Crystal  Case  Functional  Remark  Insertion energy of the intact molecule from the gas phase to a site beside the bond in the empty glass [eV]
Si36F8O68 model of FSG (SiOF) containing 7 atom % F  reaction Si-F + H2O → Si-OH + HF of one molecule with one Si-F bond, for a single site chosen for its low-energy transition state, bond length 1.58 Å, the Si under attack bound to 1 F and 3 O and the departing F to 1 Si  rev-vdW-DF2 on r2SCAN+rVV10 geometries  not checked against measurements; the glass is a bond-switching model  0.28
Si28B24N54C8H10 model of amorphous SiBCN with 8 at.% hydrogen  reaction B-C + NH3 → B-NH2 + H-C of one molecule with one B-C bond, at one 1.64 Å bond picked for a low transition state and for a low product, with the attacked B bonded to 1 N and 2 C, and the leaving C to 2 B and 2 Si at angles of 91°, 117° and 121° to the bond  PBE0-D3(BJ) on r2SCAN+rVV10 geometries  not checked against measurements; the glass is a bond-switching model; this glass's gap and easiest reactions may be those of defects  -1.49
ZrO2 glass  reaction Zr-O + H2O → Zr-OH + H-O of one molecule with one Zr-O bond, one bond selected for low E_product, r = 1.96 Å, θ(Zr–O–Zr) = 146°, nearest neighbors of attacked Zr: 6 O, of leaving O: 2 Zr  PBE0-D3(BJ) on r2SCAN+rVV10 geometries  not checked against measurements; a learned potential made the glass; other bonds change too; the search is unsure in glasses with a metal  -0.66
amorphous Hf2Si2O5N2  reaction Si-O + H2O → Si-OH + H-O of one molecule with one Si-O bond, at one 1.62 Å bond picked for a low transition state and for a low product, with the attacked Si bonded to 3 O and 1 N, and the leaving O to 2 Si at an angle of 132° to the bond  r2SCAN on r2SCAN+rVV10 geometries  not checked against measurements; a learned potential made the glass; other bonds change too; the search is unsure in glasses with a metal; includes a lasting rearrangement of the glass  -1.25
a-SiCN:H (39 at.% H, Si36N22C28H54)  reaction Si-H + H2S → Si-SH + H2 of one molecule with one Si-H bond, local environment of one 1.5 Å bond selected for an energetically low transition state: target Si linked to 2 H, 1 N and 1 C, outgoing H to 1 Si  rev-vdW-DF2 on r2SCAN+rVV10 geometries  not checked against measurements; the glass is a bond-switching model  -0.44
Si40O40N18C10H14 model of amorphous SiOCN with 11 at.% hydrogen  reaction Si-C + H2 → Si-H + H-C of one molecule with one Si-C bond, single representative site, bond length 1.84 Å, nearest neighbors 1 O, 2 N and 1 C for the attacked Si and 2 H and 2 Si for the leaving C, whose other bonds lie at 106°, 113° and 114° to the breaking bond  PBE0-D3(BJ) on r2SCAN+rVV10 geometries  not checked against measurements; the glass is a bond-switching model  -0.16
hybrid organosilica glass (SiCOH) with CH2 substituted for one in four bridging oxygens (simulation cell Si32C16O48H32)  reaction Si-C + NH3 → Si-NH2 + H-C of one molecule with one Si-C bond, single site chosen for a low-energy transition state: bond length 1.88 Å, Si under attack with 1 O and 3 C neighbors, departing C with 2 H and 2 Si neighbors and angles to the bond of 103°, 112° and 120°  PBE0-D3(BJ) on r2SCAN+rVV10 geometries  not checked against measurements; the glass is a bond-switching model  0.79
amorphous SiO2 network averaging 1/6 OH group per Si atom (model stoichiometry Si36O75H6)  reaction Si-O + H2O → Si-OH + H-O of one molecule with one Si-O bond, for cleavage of one 1.63 Å bond selected for a low transition-state energy, where the attacked Si has 4 O neighbors and the departing O has 2 Si neighbors, with an Si–O–Si angle of 138°  r2SCAN on r2SCAN+rVV10 geometries  not checked against measurements; the glass is a bond-switching model  -0.25